| Formula | Functional | Remark | d(N–H) in the adsorbate [angstrom] |
|---|---|---|---|
| adsorbed Ti(NH2)I on N/Ti-terminated TiN(100) | rev-vdW-DF2 | - | 1.02 |
| Mo(HCl)(NH2)Cl2/β-Mo2N(001) (mixed Mo/N termination) | rev-vdW-DF2 | some starts fell apart, so it may be short-lived | 1.03 |